First-principles data

At the r2SCAN level, Ir_i in amorphous TiSi2O6 (charge +1 e, most stable site in each amorphous cell, cell-averaged) (remark: this method missed its lab check; a learned potential made the glass) shows a distance from Ir to its nearest neighbor of 1.99 angstrom.

According to PBEsol ΔSCF on HSE06 geometries, a Si atom (bonded to 4 O at 1.59 to 1.64 Å; 4.0 Å from the defect's centre; 2.2 Å into the amorphous SiO2 from the interface) at an O dangling bond (backed by one Si) (charge 0; spin moment 1 μB; 4.2 Å into the amorphous SiO2 from the interface) in a stack of SiO2/Si(111) (remark: atoms' shifts narrowly missed their lab check; one small model of the interface; atoms move off their sites; the defect has rebonded away from its first site; the frozen core made Si's shifts 12% too large in test molecules; includes this model's interface dipole) has a Si 2p core-level shift in the initial-state approximation, relative to the average for atoms inside the silicon in the absence of the defect of 1.53 eV and a screening contribution to the Si 2p binding-energy shift with respect to the average inside the silicon without the defect of 1.97 eV.

According to ωB97M-V/SMD//B3LYP-D4, the aqueous HF + HCl etch step that breaks the Si-N bond of the SiCN model cluster Si(CH2SiH3)(OH)2-NHSiH3 (1 M pre-complexed etchant, +3 explicit H2O, associative route) (remark: this method missed its lab check; ωB97M-V's Si-N barriers are far below those from measured etch rates) has a contribution of the gas-phase electronic energy to Δ‡G at T = 25 °C of 22.7 kJ/mol, a continuum solvation contribution to ΔG‡ at 25 °C of 0.3 kJ/mol, a ZPE correction to the activation free energy at 25 °C of -2.3 kJ/mol, a thermal enthalpy contribution to ΔG‡ at 25 °C of -1.3 kJ/mol and a −TΔS‡ at 25 °C of 3.3 kJ/mol.

According to r2SCAN+rVV10, (0001)-oriented wurtzite Al0.67Sc0.33N between shorted (110)-oriented molybdenum electrodes (8 cation planes thick, ordered alloy with zigzag chains of the rarer cation, bcc Mo strained to fit the film, abrupt single-domain model, polarized from bottom to top, with one N moved from the film's outermost layer into the electrode at the bottom interface, one per 83 Å², neutral cell, planes counted from the interface that the polarization points away from) (remark: not checked against measurements) has an avg. cation Bader charge, cation plane no. 7 of 2.22 e and an avg. cation Bader charge, cation plane no. 8 of 2.04 e.

According to HSE06, a nearest-neighbor Li_i–Cu_Ga pair in zinc-blende gallium arsenide [F-43m, no. 216] (lowest-energy structure taken separately for each charge) has an algebraically smallest eigenvalue of P_ij, the elastic dipole tensor, in the 0 charge state (positive if the crystal expands) of -3.4 eV, a middle principal value of the elastic dipole tensor P_ij at q = 0 (positive = expands the crystal) of 2.7 eV and a largest principal value of the elastic dipole tensor in charge state 0 (positive for lattice expansion) of 2.8 eV.

According to rev-vdW-DF2//r2SCAN+rVV10, the reaction O-AlMeCl* + H2O → O-AlCl(OH)* + CH4 (co-reactant's ligand exchange; following O-H* + AlMe2Cl → O-AlMeCl* + CH4; the grafted Al is bonded to one O and one OH of the surface) on hydroxylated m-HfO2(-111) (2.3 terminal OH nm⁻², 2.3 bridging OH nm⁻²) (slab model with a 1.31 nm² lateral cell) (remark: not checked against measurements) has an E_ads of the unreacted molecule (negative = bound) of -1.28 eV, an energy change on going from the separated reactants to the separated products of -1.35 eV, an energy of reaction from isolated reactants to isolated products, at the best site identified of -1.76 eV, a reaction energy ΔE, separated reactants → adsorbed products (before desorption) of -1.58 eV and a ΔE_des of the gaseous product of 0.23 eV.

According to r2SCAN+rVV10, the reaction Ni* + F* + H2(g) → NiH* + HF(g) at a top Ni atom (originally bonded to 5 F) on NiF2(110) surface (periodic surface cell, 1.20 nm² in area) (remark: not checked against measurements) has a ΔE_rxn for the ligand-uptake step of 1.13 eV.

At the PBEsol level, LiF [Fm-3m] (in shear on (001) along [110], other stresses relaxed) shows a Cauchy shear stress τ under 21% shear deformation of 9.37 GPa, a Cauchy shear stress τ under 22.6% shear deformation of 9.43 GPa, a Cauchy shear stress τ under 24.5% shear deformation of 9.34 GPa and a Cauchy shear stress τ under 28% shear deformation of 8.66 GPa.